DFT results

optB86b-vdW run on Al₃FeRh₂ [P4/mmm] finished: N(E) within ~0.2 eV of EF = 0.534 states/eV per atom
LDA run on Al4Zr2C5 [R-3m], +0.5% uniaxial strain along [1-100] finished: N(E) within ~0.4 eV of EF = 0.174 states/eV per atom
LDA run on BrI₂Na₃ [Imm2] (remark: doubtful: it includes the strain energy of another functional's geometry) finished: ΔHf = -1.5 eV/atom
SevenNet-0 (machine-learned potential) run on Au₄Ba₂GaZn₃ [P4̄m2] finished: ΔHf = -0.6 eV/atom
LDA+SOC run on Li₃NiO₂ [P4₂/mnm] finished: N(E) within ~0.4 eV of EF = 0.475 states/eV per atom, maximum atom-resolved spin moment = 0.774 μ_B, maximum absolute local orbital moment = 0.116 μ_B
r2SCAN run on NiSi [Pmmn], +3.6% shear strain between [100] and [001] finished: N(E) within ~0.2 eV of EF = 0.262 states/eV per atom, mean carrier speed at the Fermi energy = 6.125 10⁵ m/s, strain energy Es = 5.827 meV per atom, shearing stress = 4.551 GPa
r2SCAN run on Ba₂CdSb₂ [Cmc2₁] finished: atomic volume = 39 Å3/atom
r²SCAN+D3(BJ) run on S₄SnTe [P1̄], (100)-plane biaxial strain: +1% finished: cell parameter a = 8.200 angstrom, unit cell dimension b = 8.347 angstrom, lattice parameter c = 9.874 angstrom, crystallographic density Dx = 4.263 g cm⁻³, average distance from each atom to its closest neighbor = 2.536 angstrom, shortest Te–X distance (X in the first shell) = 2.492 angstrom
r2SCAN run on AsBa₂OPZn₂ [Cm] (remark: doubtful) finished: harmonic average of the effective mass of holes over crystal directions = 0.504 mₑ
SCAN run on Mg₂O₅Y₂ [P6₃/mmc] finished: atomic volume = 14 Å3/atom
SevenNet-l3i5 (machine-learned potential) run on Ga6P2AsSb3 [P3m1] finished: K0 = 50 GPa
HSE06 run on CdO₂Zn [P3m1], uniaxial strain ∥ [11̄00]: +1% finished: theoretical band gap Eg = 1.3 eV
r2SCAN run on AlIr₂Ti [Fm3̄m] finished: N(E) within ~0.2 eV of EF = 1.196 states/eV per atom, mean carrier speed at the Fermi energy = 2.094 10⁵ m/s
HSE06+D3 run on C₁₀H₄F₂O₂S [Pnma], 1.5 GPa finished: theoretical smallest direct gap = 4.574 eV, harmonic average of the effective mass of holes over crystal directions = 6.658 mₑ
PBEsol run on B₄Cu₂Mn [Immm] finished: magnetic moment = 0.3 μB/atom
HSE06 run on SeSr₄Te₃ [Cmmm], uniaxial strain ∥ [100]: +2.4% finished: cell parameter a = 9.554 angstrom, unit cell dimension b = 13.16 angstrom, lattice parameter c = 4.610 angstrom, crystallographic density Dx = 4.654 g cm⁻³, average distance from each atom to its closest neighbor = 3.264 angstrom, shortest Te–X distance (X in the first shell) = 3.291 angstrom
WC run on vanadium monoselenide (VSe) [Cmcm] finished: theoretical band gap Eg = 0.3 eV
PBEsol+DMFT run on Mn3Co3Ni2 [Immm], +3% biaxial strain in the (100) plane finished: theoretical band gap Eg = 0.0 eV
HSE06 run on CuHfInPd [F4̄3m] finished: ΔHf = -0.6 eV/atom
HSE03 run on Ca₃In₃MgSr [R3m], 25% unlike-species pairs, R3m ordering (remark: doubtful: it includes the strain energy of another functional's geometry) finished: energy measured from that of the R3m ordering with an unlike-pair fraction of 50% = 4.134 meV per atom
SevenNet-0 (machine-learned potential) run on BiGa₅P₂Sb₂ [R3m] finished: atomic volume = 27 Å3/atom
PBEsol run on Cs2KVBr6 [Fm-3m], spins ferromagnetic finished: atomic volume = 35 Å3/atom
HSE12s run on MoO₈WZr [Cm], 12 GPa finished: theoretical smallest direct gap = 4.732 eV
HISS+SOC run on BiInSe₃ [R3m] finished: theoretical smallest direct gap = 0.928 eV, harmonic average of the effective mass of holes over crystal directions = 0.383 mₑ